Calculations on a neutral Pd vacancy (site 1 of 5) in ZrPd14In (P4/mmm) (32-atom cell) with DFT-r2SCAN yield a density of states within about 0.4 eV of the Fermi level of 0.989 states/eV per atom. With DFT-r2SCAN, we obtain for PdTa2 (#69) a density of states within about 0.4 eV of the Fermi level of 0.747 states/eV per atom. Calculations on Mo2TaB2 (#127) with DFT-r2SCAN yield a density of states within about 0.4 eV of the Fermi level of 0.437 states/eV per atom. Calculations on W3MoGeSi7 (Imm2) with optB88-vdW yield a density of states within about 0.4 eV of the Fermi level of 0.144 states/eV per atom. With DFT-PBEsol, we obtain for Al2PtNiCo3Ti3 (#8) a density of states within about 0.4 eV of the Fermi level of 0.819 states/eV per atom, a spin polarisation near the Fermi level of 3.33 %, a largest spin moment on one atom of 0.698 μB and an energy of mixing from Ti3Co3Pt2Al2 and Ti3Co3Ni2Al2 in the C2/m structure of 1.494 meV/atom. With DFT-r2SCAN, we obtain for neutral V_{Pd} in AuPd2Ca4 (#166) (28-atom cell) a density of states within about 0.4 eV of the Fermi level of 0.523 states/eV per atom. With DFT-PBEsol, we obtain for Fe3Co4Pt (I4/mmm) a density of states within about 0.4 eV of the Fermi level of 0.836 states/eV per atom, a spin polarisation near the Fermi level of -47.81 % and a largest spin moment on one atom of 2.866 μB. Calculations on Ru substituting for Ta (site 1 of 2) in 6R-TaSe2 (R3m) (1 in 8) with rVV10 (remark: doubtful: the cells may differ in a second way, such as a distortion that only some of them made, so their differences needn't come from the stated change) yield a density of states within about 0.4 eV of the Fermi level of 0.468 states/eV per atom.